Task: estimate the r2SCAN meta-GGA result for AgPd8Y3 (R3m, rhombohedral).
Answer: average partial charge on yttrium by Bader partitioning 1.75 e, average partial charge on palladium by Bader partitioning -0.63 e and average partial charge on silver by Bader partitioning -0.21 e

Q: What does r2SCAN meta-GGA give for Sr2ZnGa3Al4 (P-4m2)?
A: The real part of the dielectric function at 633 nm is 8.9 and the optical dielectric constant (imaginary part, 633 nm) is 28.

Q: What does r2SCAN meta-GGA give for Hf6CN5 (C2/m)?
A: The optical reflectivity R at 450 nm is 70 %, the optical reflectivity R at 550 nm is 89 %, the optical reflectivity R at 633 nm is 92 % and the optical reflectivity R at 650 nm is 92 %.

Task: estimate the r2SCAN meta-GGA result for ZrPa3Li3Se8 (R-3m, rhombohedral).
Answer: modulus of the Pa atomic spin moment with SO coupling 1.14 μB and modulus of the Zr atomic spin moment with SO coupling 0.44 μB

Q: What does r2SCAN meta-GGA give for AlCaAs (Pnma, orthorhombic)?
A: The average partial charge on calcium by Bader partitioning is 1.43 e, the average partial charge on aluminum by Bader partitioning is 0.66 e and the average partial charge on arsenic by Bader partitioning is -2.09 e.

Task: estimate the r2SCAN meta-GGA result for Zn2CuSr2 (C2/m, monoclinic).
Answer: C46 1.6 GPa

Q: What does r2SCAN meta-GGA give for TiAl2BaO6 (C2/c, monoclinic)?
A: The shear modulus is 24.9 GPa, the elastic modulus (E) is 69.7 GPa, the Poisson ratio is 0.40, the mass density is 3.97 g cm⁻³, the incompressibility K is 114 GPa and the universal anisotropic index is 27.

Task: estimate the r2SCAN meta-GGA result for AlMoV14 (P4/mmm, tetragonal).
Answer: incompressibility K 140 GPa